(010) Li2GaAlO4 surface (C2/m), 7.1 Å thick layer by PBEsol => mean distance to the closest neighbouring atom 1.892 Å, separation of the film's two opposite outermost atomic planes 5.822 Å, shortest interatomic distance d_min 1.751 Å
MnFeCl4 (C2/m), atomically thin sheet, 2 monolayers by rev-vdW-DF2 => mean distance to the closest neighbouring atom 2.479 Å, distance between the outermost atomic planes 8.660 Å, mean interlayer distance 5.856 Å
LiZnPTe4 (I-4) by rev-vdW-DF2 => V/N 31 Å³ per atom
Al5InP6 (Cm) by PET-OMAD-S+D3(BJ) (machine-learned potential) (remark: without LO-TO splitting) => highest phonon wavenumber at q = 0 (without LO–TO splitting) 453 cm-1
SnSiO4, slab cut parallel to the (010) plane, thickness ≈ 9 Å, indexed as {100} in the underlying tetragonal cell by HSE06 => ionization potential (IP) 9.1 eV
In2SbBi (P4mm), atomically thin sheet, 1 ML by PBE+D3(BJ) (remark: doubtful) => work function φ 3.9 eV
(110) InP surface, 8.4 Å thick layer by PET-OMat-S (machine-learned potential) => surface energy γ 0.6 J/m2; vs observed: surface energy 0.86 J/m² (single crystal, (110) face, indentation bend fracture)
LaPt5 (P6/mmm), Ba at the La position, with 25% barium by LAK => density of states N(E) averaged over approximately EF ± 0.4 eV 0.608 states/eV per atom
(110) HfZrN2 surface (P4/mmm), 9.1 Å thick layer by LDA => density of states N(E) averaged over approximately EF ± 0.2 eV 0.422 states/eV per atom
(010) FeNiB2 surface (P2_1/m), 4.5 Å thick layer by PBE (remark: doubtful) => work function φ 5.0 eV
GaAs (P-3m1), Sn at the Ga position, 1 out of 18 by PET-MAD-S 1.6 (machine-learned potential) => substitution energy E_sub 0.2 eV
δ′-NbN (P6_3/mmc) by r²SCAN => length of lattice vector a 2.969 Å, cell length c 5.581 Å, ρ 8.332 g/cm3, mean distance to the closest neighbouring atom 2.210 Å, shortest interatomic distance d_min 2.210 Å; vs observed: a = 2.968, c = 5.548 Å (hexagonal); NbN (B1 (NaCl), Fm-3m): density 8.43 g/cm³
(110) Ru2IrNi2Al5 surface (P4mm), 8.4 Å thick layer by PBE => density of states N(E) averaged over approximately EF ± 0.2 eV 0.607 states/eV per atom
Ge3SiO8 (C2/m) by PBEsol => bulk modulus 244 GPa
Al2Ti (Fm-3m) by PBEsol => density of states N(E) averaged over approximately EF ± 0.2 eV 0.638 states/eV per atom, average electron speed at the Fermi level 4.126 10⁵ m/s
cubic antiperovskite Ca3NSb, Sn at the Sb position, 1 out of 7 by PW91 (remark: doubtful: it includes the strain energy of another functional's geometry) => substitution energy E_sub 1.6 eV
Sn2GePb (P3m1) by PBEsol => density of states N(E) averaged over approximately EF ± 0.2 eV 0.237 states/eV per atom, average electron speed at the Fermi level 4.080 10⁵ m/s
LiFeAs (P4/nmm), Sn substituting for As, 1 in 8 by PBEsol (remark: doubtful) => length of lattice vector a 3.730 Å, cell length c 6.288 Å, average nearest-neighbor distance at the 4-coordinate dopant site 2.554 Å, ΔV_atom/V_atom 2.391 %
CaB6 (Pm-3m) by PBE => computed Eg 0.0 eV; vs observed: band gap 1.0 eV (at X point, approximate, ARPES)
HfNbCrN3 (P3m1) by MACE-MPA-0 (machine-learned potential) => bulk modulus 266 GPa
tetragonal PbTiO3 (P4mm), neutral Li interstitial, supercell of 30 atoms by PBEsol => computed maximum bandgap in the neighbourhood of the Fermi energy 1.861 eV, computed electronic gap between occupied and empty levels 0.000 eV
NbSSe (P3m1), atomically thin sheet, 2 monolayers by LDA (remark: doubtful) => work function φ 5.2 eV
Sn2GeSeTe2 (P3m1) by r²SCAN => E_form -0.2 eV/atom
Hg4Te3Se (P-43m), S substituting for Se, 1 in 4 by PBEsol => computed electronic gap between occupied and empty levels 0.000 eV
(11-20) GaAlO3 surface (R3c), 4.9 Å thick layer by PBE+D3 => ionization potential (IP) 6.8 eV
cotunnite (PbCl2), (100) face, 7.5 Å thick layer by optB86b-vdW => conduction band minimum below the vacuum level 3.1 eV
ScAl2InN4 (Cmmm) by GW (G0W0 from PBE) => computed Eg 2.6 eV
(0001) α-B surface (R-3m), 8.3 Å thick layer by PET-OMAD-S (machine-learned potential) => surface energy γ 3.5 J/m2
TaNb3 (Fm-3m) by SCAN => density of states N(E) averaged over approximately EF ± 0.4 eV 1.337 states/eV per atom
CoAu (P4/mmm) by PBEsol => ρ0λ averaged over transport directions 6.797 10⁻¹⁶ Ω m², in-plane ρλ product 6.962 10⁻¹⁶ Ω m², ρ0 × λ (∥ c) 6.489 10⁻¹⁶ Ω m²
(110) MoPt2-type VPt2 surface (Immm), 8.9 Å thick layer by PET-OMat-S (machine-learned potential) => surface energy γ 1.9 J/m2
(110) LiCoO2 surface (P4/mmm), 8.3 Å thick layer by PBE => magnetic moment 0.6 Bohr magnetons per atom